Relaxed structures from a DFT study of Cu(hfac)(vtms) adsorbed on Al-terminated θ-CuAl2(001) precovered with 1.6 CH3CH(CH2)CH3 per nm²

They can include metastable forms and reference structures, such as a clean host or a free molecule. Learned potentials proposed many of the starting structures, and made any amorphous part.

A slab (Al80C22Cu31F6H40O2Si), relaxed in rev-vdW-DF2 with the first 60 atoms held:
182
Lattice="13.5152 0 0 0 13.5152 0 0 0 35" pbc="T T F"
Al 2.275 0.068 6
Al 5.474 0.428 6
Al 13.447 2.275 6
Al 3.131 2.635 6
Al 7.681 2.771 6
Al 10.88 3.131 6
Al 5.338 4.978 6
Al 8.537 5.338 6
Al 13.087 5.474 6
Al 2.771 5.834 6
Al 10.744 7.681 6
Al 0.428 8.041 6
Al 4.978 8.177 6
Al 8.177 8.537 6
Al 2.635 10.384 6
Al 5.834 10.744 6
Al 10.384 10.88 6
Al 0.068 11.24 6
Al 8.041 13.087 6
Al 11.24 13.447 6
Cu 0 0 7.218
Cu 9.461 1.352 7.218
Cu 5.406 2.703 7.218
Cu 1.352 4.055 7.218
Cu 10.812 5.406 7.218
Cu 6.758 6.758 7.218
Cu 2.703 8.109 7.218
Cu 12.164 9.461 7.218
Cu 8.109 10.812 7.218
Cu 4.055 12.164 7.218
Al 3.987 0.924 8.435
Al 7.186 1.284 8.435
Al 11.736 1.419 8.435
Al 1.419 1.779 8.435
Al 9.393 3.627 8.435
Al 12.591 3.987 8.435
Al 3.627 4.122 8.435
Al 6.826 4.482 8.435
Al 1.284 6.33 8.435
Al 4.482 6.69 8.435
Al 9.033 6.826 8.435
Al 12.232 7.186 8.435
Al 6.69 9.033 8.435
Al 9.889 9.393 8.435
Al 0.924 9.529 8.435
Al 4.122 9.889 8.435
Al 12.096 11.736 8.435
Al 1.779 12.096 8.435
Al 6.33 12.232 8.435
Al 9.529 12.591 8.435
Cu 0 0 9.653
Cu 9.461 1.352 9.653
Cu 5.406 2.703 9.653
Cu 1.352 4.055 9.653
Cu 10.812 5.406 9.653
Cu 6.758 6.758 9.653
Cu 2.703 8.109 9.653
Cu 12.164 9.461 9.653
Cu 8.109 10.812 9.653
Cu 4.055 12.164 9.653
Al 2.287 0.101 10.821
Al 5.496 0.418 10.796
Al 13.434 2.283 10.793
Al 7.688 2.828 10.794
Al 10.903 3.127 10.806
Al 5.305 4.975 10.765
Al 13.107 5.54 10.784
Al 2.787 5.818 10.776
Al 10.712 7.678 10.78
Al 8.189 8.509 10.793
Al 2.61 10.366 10.775
Al 5.825 10.702 10.803
Al 10.389 10.859 10.849
Al 0.088 11.208 10.766
Al 8.03 13.084 10.814
Al 11.236 13.412 10.808
Al 3.147 2.684 10.894
Al 8.539 5.392 10.887
Al 0.446 8.102 10.911
Al 4.968 8.158 10.858
Cu 9.468 1.344 12.125
Cu 5.373 2.708 12.139
Cu 1.394 4.053 12.137
Cu 10.775 5.408 12.137
Cu 6.752 6.758 12.149
Cu 12.172 9.449 12.145
Cu 8.124 10.8 12.127
Cu 4.033 12.142 12.116
Cu 0.014 13.488 12.114
Cu 2.682 8.113 12.164
Al 9.299 3.617 13.047
Al 4.384 6.408 12.972
Al 9.806 9.128 12.996
Al 1.683 11.791 12.953
Al 3.934 0.899 13.054
Al 7.163 1.228 13.055
Al 11.779 1.473 13.07
Al 1.441 1.745 13.058
Al 12.61 3.978 13.063
Al 6.791 4.463 13.07
Al 1.221 6.311 13.052
Al 12.225 7.149 13.064
Al 6.667 9.04 13.093
Al 4.163 9.864 13.085
Al 12.097 11.72 13.085
Al 6.326 12.243 13.08
Al 9.611 12.565 13.073
Al 8.91 6.555 13.53
Al 3.551 3.884 13.595
Al 0.809 9.275 13.605
H 11.024 7.18 15.367
C 8.96 6.509 15.547
C 3.414 3.461 15.581
H 10.993 4.659 15.561
H 5.494 5.43 15.611
H 3.028 6.283 15.622
C 0.582 8.862 15.584
H 0.257 11.709 15.627
H 4.021 2.551 15.742
H 2.365 3.149 15.75
H 13.033 8.58 15.704
H 2.684 10.792 15.677
H 8.316 7.358 15.842
H 1.158 7.939 15.774
H 8.483 5.6 15.954
C 10.375 6.678 16.13
C 11.019 5.326 16.439
H 5.931 4.021 16.614
C 3.799 4.513 16.639
C 5.276 4.906 16.56
C 2.897 5.748 16.58
C 2.43 10.274 16.62
H 12.509 10.897 16.589
C 0.064 11.158 16.567
H 12.072 5.439 16.746
H 1.833 5.472 16.668
H 3.065 9.376 16.691
C 0.944 9.909 16.654
H 9.998 8.588 17.116
H 10.478 4.82 17.256
H 5.557 5.588 17.378
H 3.132 6.459 17.388
C 10.394 7.59 17.36
H 2.698 10.95 17.448
H 0.263 11.854 17.398
H 3.642 4.047 17.633
H 0.747 9.446 17.642
H 11.417 7.715 17.753
H 9.769 7.165 18.162
F 12.897 0.801 19.459
F 13.091 2.977 19.525
F 1.324 1.713 19.874
H 8.209 0.587 20.016
C 13.509 1.827 20.098
H 8.259 2.322 20.392
H 9.754 1.361 20.454
C 8.676 1.341 20.668
C 13.146 1.804 21.598
O 11.909 1.98 21.812
H 5.959 0.289 22.196
H 1.668 1.469 22.179
H 8.511 11.991 22.355
Si 8.345 0.951 22.471
C 0.65 1.593 22.534
H 6.084 2.012 22.612
H 10.103 12.696 22.7
C 6.498 1.015 22.824
C 9.029 12.776 22.928
H 9.051 3.311 23.207
C 9.18 2.269 23.538
Cu 11.142 1.967 23.594
H 6.284 0.775 23.876
C 0.403 1.524 23.911
H 8.889 12.547 23.995
F 2.781 1.183 24.218
O 12.813 1.634 24.52
C 1.594 1.28 24.863
C 9.623 2.091 24.855
H 9.544 1.118 25.351
H 9.783 2.938 25.528
F 1.412 0.133 25.558
F 1.697 2.291 25.755

A slab (Al80C12Cu30H27), relaxed in rev-vdW-DF2 with the first 60 atoms held:
149
Lattice="13.5152 0 0 0 13.5152 0 0 0 27.5" pbc="T T F"
Al 2.275 0.068 6
Al 5.474 0.428 6
Al 13.447 2.275 6
Al 3.131 2.635 6
Al 7.681 2.771 6
Al 10.88 3.131 6
Al 5.338 4.978 6
Al 8.537 5.338 6
Al 13.087 5.474 6
Al 2.771 5.834 6
Al 10.744 7.681 6
Al 0.428 8.041 6
Al 4.978 8.177 6
Al 8.177 8.537 6
Al 2.635 10.384 6
Al 5.834 10.744 6
Al 10.384 10.88 6
Al 0.068 11.24 6
Al 8.041 13.087 6
Al 11.24 13.447 6
Cu 0 0 7.218
Cu 9.461 1.352 7.218
Cu 5.406 2.703 7.218
Cu 1.352 4.055 7.218
Cu 10.812 5.406 7.218
Cu 6.758 6.758 7.218
Cu 2.703 8.109 7.218
Cu 12.164 9.461 7.218
Cu 8.109 10.812 7.218
Cu 4.055 12.164 7.218
Al 3.987 0.924 8.435
Al 7.186 1.284 8.435
Al 11.736 1.419 8.435
Al 1.419 1.779 8.435
Al 9.393 3.627 8.435
Al 12.591 3.987 8.435
Al 3.627 4.122 8.435
Al 6.826 4.482 8.435
Al 1.284 6.33 8.435
Al 4.482 6.69 8.435
Al 9.033 6.826 8.435
Al 12.232 7.186 8.435
Al 6.69 9.033 8.435
Al 9.889 9.393 8.435
Al 0.924 9.529 8.435
Al 4.122 9.889 8.435
Al 12.096 11.736 8.435
Al 1.779 12.096 8.435
Al 6.33 12.232 8.435
Al 9.529 12.591 8.435
Cu 0 0 9.653
Cu 9.461 1.352 9.653
Cu 5.406 2.703 9.653
Cu 1.352 4.055 9.653
Cu 10.812 5.406 9.653
Cu 6.758 6.758 9.653
Cu 2.703 8.109 9.653
Cu 12.164 9.461 9.653
Cu 8.109 10.812 9.653
Cu 4.055 12.164 9.653
Al 2.273 0.079 10.816
Al 5.486 0.412 10.795
Al 13.401 2.269 10.777
Al 3.128 2.605 10.794
Al 7.668 2.773 10.84
Al 10.866 3.111 10.824
Al 8.518 5.298 10.781
Al 13.081 5.459 10.841
Al 2.837 5.806 10.78
Al 10.725 7.675 10.809
Al 0.412 8.01 10.803
Al 5.002 8.239 10.775
Al 8.198 8.52 10.801
Al 2.615 10.402 10.801
Al 10.385 10.943 10.802
Al 0.074 11.243 10.817
Al 8.005 13.089 10.766
Al 5.4 4.945 10.897
Al 5.85 10.809 10.903
Al 11.238 13.513 10.896
Cu 9.448 1.377 12.135
Cu 1.331 4.045 12.114
Cu 10.825 5.378 12.121
Cu 6.763 6.717 12.124
Cu 2.693 8.109 12.107
Cu 12.151 9.462 12.127
Cu 8.081 10.809 12.136
Cu 4.079 12.173 12.149
Cu 13.474 0.015 12.154
Cu 5.437 2.709 12.151
Al 7.106 1.032 12.995
Al 9.181 3.708 13.019
Al 12.509 3.717 12.997
Al 4.449 6.65 13.032
Al 6.634 8.996 13.049
Al 11.968 11.748 13.046
Al 3.953 0.946 13.074
Al 1.45 1.766 13.064
Al 3.604 4.141 13.063
Al 1.252 6.334 13.065
Al 9.034 6.787 13.099
Al 12.269 7.164 13.083
Al 9.85 9.303 13.053
Al 0.936 9.586 13.067
Al 4.148 9.857 13.056
Al 1.769 12.077 13.086
Al 9.452 12.605 13.087
Al 11.611 1.173 13.545
Al 6.619 4.55 13.534
Al 6.258 12.014 13.549
H 7.346 2.143 15.416
C 11.321 1.078 15.545
C 6.366 4.762 15.531
H 4.17 10.816 15.492
C 6.203 11.574 15.524
H 0.546 1.476 15.558
H 6.822 10.665 15.648
H 4.073 13.332 15.58
H 10.238 1.275 15.662
H 6.381 5.856 15.702
H 5.355 4.421 15.823
H 11.488 0.049 15.915
H 12.134 3.056 15.88
H 8.422 4.304 16.027
H 6.752 12.384 16.043
C 4.836 11.374 16.194
C 12.127 2.07 16.396
C 7.234 2.563 16.433
C 7.411 4.082 16.43
C 0.064 1.617 16.544
C 4.158 12.712 16.49
H 6.226 2.289 16.791
H 3.143 12.576 16.895
H 0.116 0.646 17.066
H 7.975 2.065 17.078
H 0.667 2.344 17.108
H 5.364 9.533 17.242
H 4.748 13.286 17.225
C 4.94 10.524 17.465
H 10.46 2.668 17.673
C 11.487 2.284 17.772
C 7.356 4.63 17.861
H 7.519 5.718 17.874
H 3.954 10.377 17.934
H 5.598 11.014 18.201
H 11.438 1.333 18.328
H 6.368 4.434 18.311
H 12.062 3.003 18.377
H 8.12 4.162 18.502
